First-principles data

r²SCAN+rVV10 run on clean Ir(111), band of the C-H stretch of CH3 bonded to N (the 2nd highest in wavenumber of 3 such; one mode per cell) at the reacting site before the step NMe2* + H* → HNMe2 (earlier: HNMe2 dissociates at a bond to H), simulation cell of 1.0 nm² (remark: such values missed their lab check in r2SCAN+rVV10) finished: harmonic wavenumber = 2864 cm-1, anharmonic wavenumber (Morse estimate) = 2731 cm-1, harmonic wavenumber with D in place of H = 2074 cm-1
HSE06 (relaxed in HSE06) run on Cl interstitial in amorphous In-Ga-Zn-O (In:Ga:Zn = 4:1:1), at a site where it rests at charge -1 as a chloride ion, with Cl bonded to In at 2.60 Å, In at 2.77 Å, In at 2.85 Å, In at 2.87 Å, Fermi level at the conduction band minimum, against ½Cl2 (remark: a learned potential made the glass; not checked against measurements; one site in one model) finished: formation energy (charge -1) = -0.26 eV
PBE0-D3(BJ)/SMD//B3LYP-D4 with no outer waters run on aqueous conversion of [TeO(H2PO4)2(OH)3]⁻ (octahedral, singlet, ligand bound by 2 phosphoryl O, protonated at phosphoryl O ×4) to [Te(HPO4)(H2PO4)(OH)4]⁻ (octahedral, singlet, ligand bound by 2 phosphoryl O, protonated at phosphoryl O ×3), balanced by liquid water; ligand, in any protonation state: phosphate (remark: not checked against measurements) finished: standard Gibbs energy change at 25 °C = 6.1 kJ/mol
DFT-r2SCAN run on amorphous In-Zn-O with In:Zn = 1:2, Zn atom (bonded to 4 O; to 3 O without the defect; 3.42 Å from the defect) at an O vacancy holding one H (charge +1; as H on metal; the missing O was bonded to 1 In and 3 Zn; nearest metals Zn at 1.9 Å, Zn at 2.0 Å, In at 2.3 Å, Zn at 2.6 Å and Zn at 3.4 Å) (remark: not checked against measurements; a learned potential made the glass; without the cell's charged background, about 0.2 eV higher per unit of positive charge; with the core hole its sign may differ) finished: initial-state Zn 1s binding-energy shift (relative to its element's mean in the defect-free film) = 0.24 eV, initial-state Zn 1s binding-energy shift (relative to the same atom without the defect) = -0.71 eV
HSE06 ΔSCF on r²SCAN+rVV10 geometries run on amorphous Si2N2O terminated with 1.7 NH2, 3.4 OH and 3.4 NH per nm², O atom (bonded to N of the surface; accepting an H bond from O) of reacted O3 (split into O2 (on Si) and H2NO (with NH2 from the slab, with no bond to the surface)), adsorbed at an areal density of 0.85/nm² (remark: not checked against measurements; one small patch, and a learned potential made the glass; the surface is metastable, as it has a lower form; other products may be lower; less sure, as electrons probably drifted into a level that the hole pulls down) finished: core-level O 1s binding-energy shift (relative to O bonded to O in gaseous O3) = -3.11 eV
RPBE//rev-vdW-DF2 run on reaction Ru(Me-amd)2(CO)2* → Ru(CH3NC(CH3)NCH2)(Me-amd)(CO)2* + H* on Ru(0001) precovered with 4.4 C2H5 per nm², 1.59 nm² cell, Me-amd: N,N'-dimethylacetamidinate (remark: the layer rearranges into a higher form than its reference, and a lower one may exist; the search may have missed a lower arrangement of the layer; it binds differently on the clean surface) finished: energy of the transition state less that on the clean surface, both relative to the gas = 3.53 eV
HISS run on interstitial oxygen near the interfaces of SiO2 with the two polar faces of GaN, 0.2 Å into the GaN from interface 1, the Ga face, (0001), of GaN against SiO2, bonded to 4 Ga at charge +2, bonded to 3 Ga at charge -2, Fermi level at the VBM of GaN, against O2 molecules (remark: one site in one model; not converged with the cell's size; its depth differs with its charge; not checked against measurements) finished: formation energy (charge -1) = 2.78 eV, formation energy (charge -2) = 6.01 eV
ωB97X-D3(BJ) run on gaseous GeH2ClGeCl3 finished: dipole moment = 2.39 D
r²SCAN+rVV10 on r²SCAN geometries run on an extra Nb atom in amorphous Si3N4, charge +1, Fermi level at mid-gap, mean over cells' lowest sites (remark: not checked against measurements; a learned potential made the glass; the guest binds to a flaw of the glass in some cells) finished: solution energy (against bulk Nb) = 1.06 eV, solution energy (against a free Nb atom) = -5.70 eV
RPBE//rev-vdW-DF2 run on the reaction CH2CCH* → CHCCH* + H* on Hf/N-terminated HfN(100) finished: activation barrier from the adsorbed reactant = 1.37 eV
DFT-r2SCAN run on amorphous In-Ga-Zn oxide (In:Ga:Zn = 1:4:1), O atom (bonded to 1 In, 1 Ga and 1 Zn; 3.45 Å from the defect) at an O vacancy (charge 0; the missing O was bonded to 3 Ga; nearest metals Ga at 1.4 Å, Ga at 1.7 Å, Ga at 2.4 Å, Ga at 3.5 Å and In at 3.6 Å) (remark: not checked against measurements; a learned potential made the glass; with the core hole its sign may differ) finished: initial-state O 1s binding-energy shift (relative to its element's mean in the defect-free film) = -0.21 eV, initial-state O 1s binding-energy shift (relative to the same atom without the defect) = 0.06 eV
r²SCAN+rVV10 run on bare Si(100), with buckled dimers (p(2×2)), band of the Si-Si stretch of Si bonded to three C and Si (mixed with the motion of the slab's own bonds; one mode per cell) at the reacting site after the step SiMe3Cl → SiMe3* + Cl*, 1.2 nm² cell (remark: not checked against measurements; the product may have lower forms) finished: infrared intensity (per cell, field normal to the surface) = 0.3 km/mol
binary-encounter-Bethe (BEB) theory on G0W0 levels//ωB97X-D3(BJ) run on gaseous In(C5Me5)Me2, name: dimethyl(pentamethylcyclopentadienyl)indium (remark: not checked against measurements) finished: electron-impact ionization rate coefficient (Maxwellian electrons, kT = 2 eV) = 2e-15 m³/s, electron-impact ionization rate coefficient (Maxwellian electrons, kT = 3 eV) = 1.2e-14 m³/s, electron-impact ionization rate coefficient (Maxwellian electrons, kT = 5 eV) = 6.3e-14 m³/s, electron-impact ionization rate coefficient (Maxwellian electrons, kT = 10 eV) = 2.9e-13 m³/s
DD-PBE0 run on Si-substituted Hf site at the (100) twin boundary of monoclinic-phase HfO2, q = 0, 1 solute atom per 1.10 nm² (remark: not checked against measurements) finished: Rice-Wang change in the work of separation per solute atom (negative if embrittling) (solute at its most stable site on either fracture surface) = -1.48 eV
LC-ωPBE run on Ge dangling bond back-bonded to three Ge atoms near the HfO2/Ge(001) interface, 0.7 Å into the Ge from interface 2, the lower (001) face of Ge against HfO2, total charge 0, reaction: Ge• + HF → Ge-F + H (remark: one path at one site in one model; an end point may not be fully relaxed; not checked against measurements) finished: reaction energy from separated reactants to separated products = 0.87 eV
DD-r²SCAN run on InGaZnO4 [P2/m], interstitial F next to interstitial F, with its cations ordered, net spin 1 μB at charge -1 and 0 μB at charge -2, in a metastable form at charge -2 (remark: one charge is never the lowest (negative U); such values missed their lab check) finished: vertical emission energy if radiative (electron capture at charge -1) = 0.22 eV, vertical photoionization energy (electron release from charge -2) = 2.83 eV, vertical emission energy if radiative (hole capture at charge -2) = 1.26 eV, vertical photoionization energy (hole release from charge -1) = 3.86 eV
rev-vdW-DF2//r²SCAN+rVV10 run on β-Si3N4(0001) with 6.0 NH2 and 6.0 NH per nm², reaction N-SiCl3* + NH2 → N-SiCl2(NH2)* + Cl (ligand's substitution by a radical; following N-H* + SiCl4 → N-SiCl3* + HCl; the grafted Si is bonded to one NH of the surface), 1.50 nm² cell (remark: not checked against measurements) finished: reaction energy (from the separated reactants to the separated products) = 0.03 eV, reaction energy (from the separated reactants to the separated products, at the best site found) = -0.03 eV, reaction energy (from the separated reactants to the adsorbed products, before desorption) = -1.58 eV, desorption energy of the gaseous product = 1.61 eV
optB88-vdW//rev-vdW-DF2 run on O2 adsorbed on the O-precovered (12.9 nm⁻²), Si-terminated (112) surface of tetragonal WSi2, A = 1.24 nm² (remark: the same calculation in rev-vdW-DF2 missed its lab check on clean surfaces; the surface itself rearranges; the layer rearranges into a higher form than its reference, and a lower one may exist; it may split as it lands; may include a further rebuilding of the surface) finished: adsorption energy (negative if bound) = -2.81 eV
DFT-r2SCAN run on diamond-cubic germanium, substitutional boron atom neighboring fluorine in an interstitial position (B_Ge–F_i), at the measured lattice, charge 0, Cs symmetry, local vibrational mode: the 4th highest of 4 finished: isotope shift of the harmonic wavenumber (¹⁰B in place of ¹¹B at the defect's B) = 4.7 cm-1
DD-PBE0 on HSE06 geometries run on HfZrO4 [Pc], Ta on Hf's site next to a vacancy of O, polar orthorhombic phase, Hf and Zr in alternate (001) planes, charge -2, spin 1/2, on the O site with 1 Hf and 2 Zr at a mean 2.11 Å, about C1 symmetry, nucleus: Zr with 6 O at 2.16 to 2.46 Å and 1 Ta at 2.83 Å, 2.83 Å from the atom with the most spin (remark: not checked against measurements) finished: quadrupole coupling eQVzz/h of ⁹¹Zr = -47.3 MHz
LC-ωPBE-D3(BJ)/SMD//B3LYP-D4 run on aqueous cleavage of the Si-Sb bond of SiF3-SbH2 (a cluster model of antimony-doped silicon) by HF, 3 additional explicit H₂O, etchant at 1 mol L⁻¹, associative reaction path (remark: this method missed its lab check) finished: Gibbs energy of the reactant complex relative to the separated reactants (25 °C) = 31.7 kJ/mol, Gibbs energy of the first transition state relative to the separated reactants (Si-F forms and H transfer, 25 °C) = 34.6 kJ/mol, Gibbs energy of the first intermediate relative to the separated reactants (adduct, 25 °C) = 8.7 kJ/mol, Gibbs energy of the second transition state relative to the separated reactants (Si-O forms, 25 °C) = 50.7 kJ/mol, Gibbs energy of the second intermediate relative to the separated reactants (adduct, 25 °C) = 39.1 kJ/mol, Gibbs energy of the third transition state relative to the separated reactants (Si-Sb breaks and 2 H transfers, 25 °C) = 56.5 kJ/mol
DFT-r2SCAN run on cubic diamond (carbon), substitutional aluminum atom neighboring a substitutional germanium atom (AlC–GeC), most stable geometry for each charge state finished: lowest principal value of the elastic dipole (positive if it expands the crystal) (charge +1, Fermi level at the valence band top) = 20.2 eV, middle principal value of the elastic dipole (positive if it expands the crystal) (charge +1, Fermi level at the valence band top) = 64.9 eV, highest principal value of the elastic dipole (positive if it expands the crystal) (charge +1, Fermi level at the valence band top) = 64.9 eV
DFT-r2SCAN run on an O vacancy near the interface of amorphous La2O3 on amorphous HfO2, 3.2 Å into the amorphous HfO2 from interface 2, at a site bonded to 3 Hf (remark: one site in one model; a metastable level in HSE06; not converged with the cell's size; a lower structure may be missing; the same calculation in HSE06 missed its lab check) finished: transition level above valence band of amorphous La2O3 (+2/+1) = 2.67 eV
PBEsol ΔSCF on r²SCAN geometries run on amorphous SiO2 sandwiched between W(110) electrodes with 1.8 additional O atoms/nm², O atom (bonded to 1 Si at 1.58 Å and 1 Al at 1.74 Å with an angle of 142°; bonded to the added Al; 3.6 Å into the amorphous SiO2 from the electrode's outer plane) at Al on Si's site (3.0 Å into the amorphous SiO2 from the electrode's outer plane) in a stack (remark: atoms' shifts narrowly missed their lab check; one small model of the interface; the stack has a lower, rebuilt form; includes a wider rearrangement of the stack; the shift's zero is unsure by a few tenths of an eV) finished: core-level O 1s binding-energy shift (relative to the mean line 3 to 5.5 Å from the metal in the amorphous SiO2 without the defect) = -1.04 eV, initial-state part of the O 1s shift (relative to the mean line 3 to 5.5 Å from the metal in the amorphous SiO2 without the defect) = -0.86 eV, final-state (screening) part of the O 1s shift (relative to the mean line 3 to 5.5 Å from the metal in the amorphous SiO2 without the defect) = -0.18 eV